Crystal, Space group, Case, Functional, Remark, Result
Hf₅C₂N₃, "C2/m, monoclinic", "oxygen-on-carbon substitution (O(C)), 1 in every 6 substituted", r²SCAN, -, density of states within about 0.4 eV of the Fermi energy 0.236 states/eV per atom
WHfS2Te2, P-6m2, -, r2SCAN+rVV10, -, density of states within about 0.4 eV of the Fermi energy 0.394 states/eV per atom
NaCl-type HfC, -, "tungsten-on-hafnium substitution (W(Hf)), 1 in every 16 substituted", PBE+SOC, -, density of states within about 0.4 eV of the Fermi energy 0.198 states/eV per atom
β-CoAl, -, -, GGA-PBE, doubtful, density of states within about 0.4 eV of the Fermi energy 0.448 states/eV per atom
SnGe, "Pmma, orthorhombic", "neutral tin monovacancy (V(Sn)), 32-atom simulation cell", r²SCAN, -, density of states within about 0.4 eV of the Fermi energy 0.213 states/eV per atom
LuScPt₂Bi₂, "R3m, rhombohedral", "gold-on-platinum substitution (Au(Pt)) (next to 4 Bi, 3 Lu and 1 Sc), 1 in every 8 substituted", GGA-PBE, doubtful, density of states within about 0.4 eV of the Fermi energy 0.197 states/eV per atom
RhCoAl₂, "P4/mmm, tetragonal", "palladium-on-rhodium substitution (Pd(Rh)), 25% Pd substitution", GGA-PBEsol, -, density of states within about 0.4 eV of the Fermi energy 0.411 states/eV per atom; spin polarisation near the Fermi level 15.32 %; total magnetic moment per cell 1.605 Bohr magnetons; max. atomic spin moment m_s 0.445 Bohr magnetons
Sb₂MnFeO₆, "R3, rhombohedral", -, DFT-LDA, not the ground state; doubtful, density of states within about 0.4 eV of the Fermi energy 0.384 states/eV per atom; spin polarisation near the Fermi level -75.93 %